Calculated properties

According to rev-vdW-DF2, solid Re(C13H19)(CO)2 (C13H19 has SMILES C=CCCc1c(C)c(C)c(C)[c-]1C) (P21/c molecular crystal with 4 formula units in the primitive unit cell) has a mean Re-C bond length of 2.203 Å, a shortest intermolecular O-H contact of 2.38 Å, a shortest intermolecular H-H contact of 2.16 Å and a shortest intermolecular C-H contact of 2.76 Å.